Calculations on Sb8TeSe2 in C2/m, no. 12 with r2SCAN+rVV10 yield a mixing enthalpy with respect to R-3m Sb8Te3 and R-3m Sb8Se3 of 8.047 meV atom⁻¹.